Task: estimate the scalar-relativistic ωB97M-V result for the Al–Tl pair (neutral atoms, isolated) (lowest-energy state found, with respect to the isolated atoms) (remark: not checked against measurements; lacks spin-orbit coupling, which matters here).
Answer: interaction energy ΔE_int at 1 Å 133.1 eV, interaction energy ΔE_int at 1.1 Å 85.36 eV, interaction energy ΔE_int at 1.2 Å 55.70 eV, interaction energy ΔE_int at 1.3 Å 36.88 eV, interaction energy ΔE_int at 1.4 Å 24.63 eV and interaction energy ΔE_int at 1.5 Å 16.45 eV

Q: What does scalar-relativistic r2SCAN give for the Na–Ir pair (neutral atoms, isolated) (lowest-energy state found, with respect to the isolated atoms) (remark: not checked against measurements)?
A: The interaction energy ΔE_int at 0.6 Å is 682.9 eV, the interaction energy ΔE_int at 0.7 Å is 398.2 eV and the interaction energy ΔE_int at 0.8 Å is 244.1 eV.

Task: estimate the scalar-relativistic LDA result for the Zr–Tc pair (neutral atoms, isolated) (lowest-energy state found, with respect to the isolated atoms) (remark: not checked against measurements).
Answer: interaction energy ΔE_int at 1.3 Å 30.94 eV, interaction energy ΔE_int at 1.4 Å 14.28 eV, interaction energy ΔE_int at 1.5 Å 4.152 eV, interaction energy ΔE_int at 1.6 Å -1.780 eV, interaction energy ΔE_int at 1.8 Å -6.544 eV and interaction energy ΔE_int at 2 Å -7.233 eV

Task: estimate the scalar-relativistic MP2 result for the Nb–Ba pair (neutral atoms, isolated) (lowest-energy state found, with respect to the isolated atoms) (remark: not checked against measurements).
Answer: interaction energy ΔE_int at 0.9 Å 414.0 eV, interaction energy ΔE_int at 1 Å 273.4 eV, interaction energy ΔE_int at 1.1 Å 182.2 eV, interaction energy ΔE_int at 1.2 Å 122.0 eV, interaction energy ΔE_int at 1.3 Å 81.97 eV and interaction energy ΔE_int at 1.4 Å 54.05 eV

Q: What does scalar-relativistic r2SCAN give for an isolated pair of neutral Mn and Fe atoms (lowest electronic state found, relative to the separate atoms) (remark: not checked against measurements)?
A: The interaction energy ΔE_int at 1.1 Å is 30.03 eV, the interaction energy ΔE_int at 1.2 Å is 16.36 eV, the interaction energy ΔE_int at 1.3 Å is 8.982 eV, the interaction energy ΔE_int at 1.4 Å is 5.158 eV, the interaction energy ΔE_int at 1.5 Å is 2.990 eV and the interaction energy ΔE_int at 1.6 Å is 1.956 eV.

Q: What does scalar-relativistic ωB97M-V give for the H–I pair (neutral atoms, isolated) (lowest-energy state found, with respect to the isolated atoms) (remark: not checked against measurements)?
A: The interaction energy ΔE_int at 0.25 Å is 699.6 eV, the interaction energy ΔE_int at 0.3 Å is 470.3 eV, the interaction energy ΔE_int at 0.35 Å is 325.1 eV, the interaction energy ΔE_int at 0.4 Å is 231.3 eV, the interaction energy ΔE_int at 0.45 Å is 169.3 eV and the interaction energy ΔE_int at 0.5 Å is 127.0 eV.

Q: What does scalar-relativistic r2SCAN give for the Ti–Ba pair (neutral atoms, isolated) (lowest-energy state found, with respect to the isolated atoms) (remark: not checked against measurements; r2SCAN's free Ti atom has a configuration that isn't the lowest in CCSD(T))?
A: The interaction energy ΔE_int at 1.6 Å is 15.09 eV, the interaction energy ΔE_int at 1.8 Å is 6.096 eV, the interaction energy ΔE_int at 2 Å is 2.061 eV, the interaction energy ΔE_int at 2.2 Å is 0.131 eV, the interaction energy ΔE_int at 2.4 Å is -0.692 eV and the interaction energy ΔE_int at 2.6 Å is -1.032 eV.

Q: What does scalar-relativistic Hartree-Fock give for the V–I pair (neutral atoms, isolated) (lowest-energy state found, with respect to the isolated atoms) (remark: not checked against measurements)?
A: The interaction energy ΔE_int at 0.3 Å is 7822.2 eV, the interaction energy ΔE_int at 0.35 Å is 5289.6 eV, the interaction energy ΔE_int at 0.4 Å is 3724.8 eV, the interaction energy ΔE_int at 0.45 Å is 2711.0 eV, the interaction energy ΔE_int at 0.5 Å is 1997.2 eV and the interaction energy ΔE_int at 0.6 Å is 1096.5 eV.

Q: What does scalar-relativistic PBE0 give for the Be–Ti pair (neutral atoms, isolated) (lowest-energy state found, with respect to the isolated atoms) (remark: not checked against measurements)?
A: The interaction energy ΔE_int at 0.7 Å is 89.18 eV, the interaction energy ΔE_int at 0.8 Å is 53.57 eV, the interaction energy ΔE_int at 0.9 Å is 32.00 eV, the interaction energy ΔE_int at 1 Å is 19.39 eV, the interaction energy ΔE_int at 1.1 Å is 12.18 eV and the interaction energy ΔE_int at 1.2 Å is 8.083 eV.

Task: estimate the scalar-relativistic ωB97M-V result for an isolated pair of neutral Ga atoms (lowest electronic state found, relative to the separate atoms) (remark: not checked against measurements).
Answer: interaction energy ΔE_int at 1.2 Å 40.01 eV, interaction energy ΔE_int at 1.3 Å 25.59 eV, interaction energy ΔE_int at 1.4 Å 16.41 eV, interaction energy ΔE_int at 1.5 Å 10.40 eV, interaction energy ΔE_int at 1.6 Å 6.418 eV and interaction energy ΔE_int at 1.8 Å 1.952 eV

Task: estimate the scalar-relativistic r2SCAN result for the H–Rb pair (neutral atoms, isolated) (lowest-energy state found, with respect to the isolated atoms) (remark: not checked against measurements).
Answer: interaction energy ΔE_int at 1.2 Å 5.594 eV, interaction energy ΔE_int at 1.3 Å 3.654 eV, interaction energy ΔE_int at 1.4 Å 2.191 eV, interaction energy ΔE_int at 1.5 Å 1.076 eV, interaction energy ΔE_int at 1.6 Å 0.228 eV and interaction energy ΔE_int at 1.8 Å -0.886 eV

Task: estimate the scalar-relativistic MP2 result for an isolated pair of neutral O and Tc atoms (lowest electronic state found, relative to the separate atoms) (remark: not checked against measurements).
Answer: interaction energy ΔE_int at 0.7 Å 208.7 eV, interaction energy ΔE_int at 0.8 Å 112.8 eV, interaction energy ΔE_int at 0.9 Å 60.95 eV, interaction energy ΔE_int at 1 Å 32.16 eV, interaction energy ΔE_int at 1.1 Å 15.58 eV and interaction energy ΔE_int at 1.2 Å 5.774 eV